First-principles data

- triclinic Sn₇TaW₈O₃₂ [P1, no. 1]: r2SCAN meta-GGA formation energy from the elements -2.04 eV per atom
- trigonal Ba₃Si₆O₁₂N₂ [P3̄, no. 147]: derived from HSE06, and from the study of self-trapping (r²SCAN, with the carrier's self-interaction removed), with any spin-orbit correction calculated band gap (including any spin-orbit correction) minus the self-trapped electron level depth 3.68 eV